Simulation summary

Task: estimate the ωB97M-V//ωB97X-D3(BJ) result for gaseous Cu(Me-amd)2 (name: bis(N,N'-dimethylacetamidinato)copper) (remark: not checked against measurements; the double hybrid and the other functionals disagree).
Answer: EA_ad (rearranged anion structure) 1.89 eV

Task: estimate the ωB97M-V//ωB97X-D3(BJ) result for gaseous Mg(OH)(dmap) (name: (1-dimethylamino-2-propoxo)(hydroxo)magnesium) (remark: not checked against measurements; the ion is at best metastable; a dipole-bound anion wouldn't show in this basis).
Answer: electron affinity (adiabatic) -0.24 eV

Task: estimate the r²SCAN-D4//ωB97X-D3(BJ) result for gaseous MoO3 (name: molybdenum trioxide).
Answer: electron affinity (adiabatic) 3.04 eV

Task: estimate the CCSD(T)//ωB97X-D3(BJ) result for gaseous HfCpBr2 (name: dibromo(cyclopentadienyl)hafnium) (remark: not checked against measurements; a ground state's spin is unsure).
Answer: electron affinity (adiabatic) 0.94 eV and vertical photodetachment energy of the anion 1.09 eV

Q: What does B2GP-PLYP-D3(BJ)//ωB97X-D3(BJ) give for gaseous Hf(NMe2)3(OSiH3) (name: tris(dimethylamido)(siloxo)hafnium) (remark: not checked against measurements; the ion is at best metastable)?
A: The electron affinity (adiabatic) is -0.62 eV and the vertical photodetachment energy of the anion is 0.72 eV.

Q: What does B2GP-PLYP-D3(BJ)//ωB97X-D3(BJ) give for gaseous MoCp(CO) (name: carbonyl(cyclopentadienyl)molybdenum) (remark: this method's mean absolute error is over its lab check's limit; a ground state's spin is unsure; spin-contaminated; this method's vertical and adiabatic electronic energies are in an impossible order, so at least one is poor)?
A: The electron affinity (adiabatic) is 0.64 eV.

Q: What does ωB97M-V//ωB97X-D3(BJ) give for gaseous LaCl2(CO) (name: carbonyldichlorolanthanum) (remark: not checked against measurements)?
A: The electron affinity (adiabatic) is 1.14 eV.

Task: estimate the ωB97M-V//ωB97X-D3(BJ) result for gaseous Cr(CO)5(N2) (name: pentacarbonyl(dinitrogen)chromium) (remark: not checked against measurements).
Answer: AEA (anion consists of loosely bound fragments) 1.13 eV and vertical detachment energy (VDE) of the anion as a loosely bound fragment complex 2.26 eV

Task: estimate the ωB97M-V//ωB97X-D3(BJ) result for gaseous Hf(CF3)(NMe2)2 (name: bis(dimethylamido)(trifluoromethyl)hafnium) (remark: not checked against measurements).
Answer: electron affinity (adiabatic) 0.50 eV

Task: estimate the ωB97M-V//ωB97X-D3(BJ) result for gaseous CoCp(CO)(CNMe) (name: carbonyl(cyclopentadienyl)(methyl isocyanide)cobalt) (remark: not checked against measurements; the double hybrid and the other functionals disagree; spin-contaminated).
Answer: electron affinity (adiabatic) 0.20 eV

Q: What does ωB97M-V//ωB97X-D3(BJ) give for gaseous Sb(tBu)2 (name: bis(tert-butyl)antimony) (remark: not checked against measurements)?
A: The electron affinity (adiabatic) is 1.15 eV.

Task: estimate the CCSD(T)//ωB97X-D3(BJ) result for gaseous SeMe(tBu) (name: (tert-butyl)(methyl)selenium) (remark: not checked against measurements; the ion is at best metastable).
Answer: AEA (anion consists of loosely bound fragments) -0.53 eV and vertical detachment energy (VDE) of the anion as a loosely bound fragment complex 1.99 eV

Q: What does ωB97M-V//ωB97X-D3(BJ) give for gaseous SbH(NEtMe)2 (name: bis(ethylmethylamido)hydridoantimony) (remark: not checked against measurements; the ion is at best metastable)?
A: The electron affinity (adiabatic) is 0.00 eV and the vertical photodetachment energy of the anion is 1.38 eV.

Q: What does B2GP-PLYP-D3(BJ)//ωB97X-D3(BJ) give for gaseous CuBr (name: copper monobromide) (remark: this method's mean absolute error is over its lab check's limit)?
A: The electron affinity (adiabatic) is 1.35 eV.

Task: estimate the ωB97M-V//ωB97X-D3(BJ) result for gaseous Hf(NHMe)(NMe2)3 (name: tris(dimethylamido)(methylamido)hafnium) (remark: not checked against measurements; the ion is at best metastable).
Answer: electron affinity (adiabatic) -0.74 eV and vertical photodetachment energy of the anion 0.25 eV

Q: What does ωB97M-V//ωB97X-D3(BJ) give for gaseous Mo(vtms)(CO)3 (name: tricarbonyl(vinyltrimethylsilane)molybdenum) (remark: not checked against measurements)?
A: The EA_ad (rearranged anion structure) is 1.24 eV.

Task: estimate the ωB97M-V//ωB97X-D3(BJ) result for gaseous Sc(iPr)Cl (name: chloro(isopropyl)scandium) (remark: not checked against measurements).
Answer: EA_ad (rearranged anion structure) 0.91 eV

Q: What does r²SCAN-D4//ωB97X-D3(BJ) give for gaseous BCl2(NiPr2) (name: dichloro(diisopropylamino)borane) (remark: not checked against measurements; the ion is at best metastable; a dipole-bound anion wouldn't show in this basis)?
A: The electron affinity (adiabatic) is -0.33 eV.

Q: What does ωB97M-V//ωB97X-D3(BJ) give for gaseous W(CO)3(thf) (name: tricarbonyl(tetrahydrofuran)tungsten) (remark: not checked against measurements)?
A: The electron affinity (adiabatic) is 0.76 eV.

Task: estimate the ωB97M-V//ωB97X-D3(BJ) result for gaseous FeMe(CO)2 (name: dicarbonyl(methyl)iron) (remark: not checked against measurements; a ground state's spin is unsure; spin-contaminated).
Answer: electron affinity (adiabatic) 1.43 eV

Task: estimate the ωB97M-V//ωB97X-D3(BJ) result for gaseous Ge(dmae) (name: (2-dimethylaminoethoxo)germanium) (remark: not checked against measurements).
Answer: EA_ad (rearranged anion structure) 0.12 eV

Q: What does CCSD(T)//ωB97X-D3(BJ) give for gaseous Al(EtCp)Me2 (name: (ethylcyclopentadienyl)dimethylaluminium) (remark: not checked against measurements; the ion is at best metastable)?
A: The EA_ad (rearranged anion structure) is 0.04 eV and the vertical detachment energy of the isomerized anion is 1.12 eV.

Task: estimate the B2GP-PLYP-D3(BJ)//ωB97X-D3(BJ) result for gaseous Ru(CO)3(NCMe) (name: (acetonitrile)tricarbonylruthenium) (remark: not checked against measurements; the ion may have a lower form).
Answer: EA_ad (rearranged anion structure) 1.06 eV